Computed values

optB88-vdW//rev-vdW-DF2 run on the reaction MoF5* → MoF4* + F* on Si-terminated tetragonal MoSi2(112) precovered with 14.5 F per nm², 1.24 nm² cell (remark: the same calculation in rev-vdW-DF2 missed its lab check on clean surfaces' barriers; the surface itself rearranges; the layer rearranges into a lower form than its reference; an adsorbed state may be short-lived; it may split as it lands; the layer has a lower arrangement that the search missed; counts from the reactant's rearranged layer; the top may be too high, as its layer is in a higher form than the reactant's; may include a further rebuilding of the surface) finished: activation energy (Ea) relative to the adsorbed reactant state = 1.56 eV